Calculations on InAl₂GaAs₂Sb₂ [Pm] with PBEsol yield an energy of mixing from InGa3As2Sb2 and InAl3As2Sb2 in the Pm structure of 3.592 meV/atom.
With RPBE, we obtain for InAlGa₂As₂Sb₂ [Pm] (remark: doubtful: it includes the strain energy of another functional's geometry) an energy of mixing from InGa3As2Sb2 and InAl3As2Sb2 in the Pm structure of 0.621 meV/atom.